First-principles data

r²SCAN run on V2Ba2OSe2F2 (space group I4/mmm, tetragonal) finished: nearest-neighbour V–O distance = 2.11 Å, nearest-neighbour Ba–F distance = 2.63 Å, nearest-neighbour V–Se distance = 2.72 Å
r²SCAN run on AlCo2Zr2 (space group Cmmm, orthorhombic) finished: nearest-neighbour Co–Al distance = 2.42 Å, nearest-neighbour Zr–Co distance = 2.62 Å
r²SCAN+rVV10 run on MnK2S3 (space group Cmcm, orthorhombic) finished: nearest-neighbour Mn–S distance = 2.21 Å, nearest-neighbour K–S distance = 3.17 Å
r²SCAN run on Mg9CaSr2 (space group R-3m, rhombohedral) finished: first-neighbor distance r(Mg–Mg) = 3.07 Å, nearest-neighbour Ca–Mg distance = 3.64 Å, nearest-neighbour Sr–Mg distance = 3.65 Å
r²SCAN run on In2RuY3 (space group Cmmm, orthorhombic) finished: nearest-neighbour Y–Ru distance = 2.98 Å, nearest-neighbour Y–In distance = 3.09 Å
r²SCAN run on Rh4Pt (space group Immm) finished: first-neighbor distance r(Rh–Rh) = 2.66 Å, first-neighbor distance r(Pt–Pt) = 2.71 Å
r²SCAN run on Ba3Li2NaH9 (space group P-3m1, trigonal) finished: nearest-neighbour Li–H distance = 1.93 Å, nearest-neighbour Na–H distance = 2.15 Å, nearest-neighbour Ba–H distance = 2.84 Å
r²SCAN run on Ni2ScCaGe2 (space group P-3m1, trigonal) finished: nearest-neighbour Ni–Ge distance = 2.42 Å, nearest-neighbour Sc–Ni distance = 2.71 Å, nearest-neighbour Ca–Ge distance = 3.15 Å
r²SCAN run on Pd5Sr6 (space group Immm, orthorhombic) finished: nearest-neighbour Sr–Pd distance = 3.18 Å
r²SCAN run on AlRbCsF6 (space group P3m1, trigonal) finished: nearest-neighbour Al–F distance = 1.80 Å, nearest-neighbour Rb–F distance = 3.03 Å, nearest-neighbour Cs–F distance = 3.04 Å
r²SCAN run on ZrNd2Se5 (space group Pnma, orthorhombic) finished: nearest-neighbour Zr–Se distance = 2.67 Å, nearest-neighbour Nd–Se distance = 3.02 Å
r²SCAN+rVV10 run on Fe4Te3Se (space group Cmm2, orthorhombic) finished: nearest-neighbour Fe–Se distance = 2.43 Å, nearest-neighbour Fe–Te distance = 2.61 Å
r²SCAN run on BiTi2S (space group R3m, rhombohedral) finished: nearest-neighbour Ti–S distance = 2.40 Å, nearest-neighbour Ti–Bi distance = 2.92 Å
r²SCAN+rVV10 run on neptunium pentachloride (space group I4/m, tetragonal) finished: nearest-neighbour Np–Cl distance = 2.46 Å
r²SCAN+rVV10 run on TlFeUSe3 (space group Cmcm) finished: nearest-neighbour Fe–Se distance = 2.43 Å, nearest-neighbour U–Se distance = 2.84 Å, nearest-neighbour Tl–Se distance = 3.31 Å
r²SCAN run on Sn3GaPd (space group C2/m, monoclinic) finished: nearest-neighbour Pd–Ga distance = 2.53 Å, nearest-neighbour Pd–Sn distance = 2.76 Å